Computed values

formula & symmetry & functional & average volume per atom [Å^3/atom] \\
\hline
orthorhombic Zr2Ge3 & Fdd2 & r2SCAN meta-GGA & 18.8 \\
PtSi2O6 & P21/c & r2SCAN meta-GGA & 13.9 \\